Simulation summary

near-interface Si dangling bond with two O and one Si back-bonds at SiO₂ on Si(110), 1.4 Å into the amorphous SiO2 from interface 1, total charge 0, reaction: Si• + NH3 → Si-NH2 + H by LC-ωPBE (remark: one path at one site in one model; the released atom ends up bonded, not free; an end point may not be fully relaxed; the path dips below its end; not checked against measurements) → energy of the final state relative to the neutral dangling bond alone and NH3 in the gas 0.03 eV